crystal, space group, theory, result
CePa8, "I4/mmm, tetragonal", r²SCAN, "ε″ (interband, 0.5 eV) 84; ε″ (interband, 0.75 eV) 61; ε″ (interband, 1 eV) 55; ε″ (interband, 1.25 eV) 56; ε″ (interband, 1.5 eV) 50; ε″ (interband, 2 eV) 39"
HfRu3Ga2, "P-3m1, trigonal", r²SCAN, "ħω_p (intraband, unscreened) 4.34 eV; lowest principal unscreened plasma frequency 3.81 eV; energy of the lowest plasmon mode 21.22 eV; solar-weighted absorptance of an optically thick sample 50 %; daylight transmittance of a 10 nm film 27 %; width of the energy range where the principal components of Re ε differ in sign 0.00 eV"
MgNi2Ga2, "P4/mbm, tetragonal", r²SCAN, average Mg Bader charge 1.55 e; average Ni Bader charge -0.69 e; average Ga Bader charge -0.09 e
C14H13N5O5S, "P-1, triclinic", r2SCAN with spin–orbit coupling, r2SCAN band gap with spin-orbit coupling 2.57 eV
C8H4CaO4, "P21/c, monoclinic", r2SCAN+rVV10, electric field gradient Vzz at Ca -1.64 ×10²¹ V/m²; electric field gradient asymmetry η at the calcium nucleus 0.58; magnitude of the Ca quadrupole coupling constant 1.62 MHz; frequency of the uppermost Ca NQR line 0.334 MHz
USnS4, "C2/m, monoclinic", r2SCAN+rVV10 shifted to the HSE06 gap, refractive index along a* (λ = 589 nm) 2.80; nc(589 nm) 3.94; refractive index along the b axis at 589 nm 3.92
RbKPbF6, "P-31c, trigonal", r²SCAN, lead 6p occupation number per atom 0.7; occupied Pb 6p band center relative to the valence band maximum -2.10 eV; fluorine 2p occupation number per atom 5.6; occupied F 2p band center relative to the valence band maximum -0.68 eV
Sr2InBiP, P21/m, HSE06, computed VBM–CBM gap 0.0 eV
Mg3Al2N4, "C2/c, monoclinic", GW (G₀W₀@r2SCAN), computed VBM–CBM gap 4.8 eV
K2USnSe4, "P2/m, monoclinic", r2SCAN+rVV10, me* along b 3.1 m_e; electron effective mass me* along the c direction 17 m_e
Mg2RhO2(BO3), "Pbam, orthorhombic", r²SCAN, energy above the convex hull 0.0 meV atom⁻¹; crystal binding energy relative to isolated atoms 5.63 eV atom⁻¹; density ρ 4.64 g/cm³
ZnIn4Ga5, C2, r²SCAN, average Zn Bader charge -0.02 e; average In Bader charge 0.23 e; average Ga Bader charge -0.18 e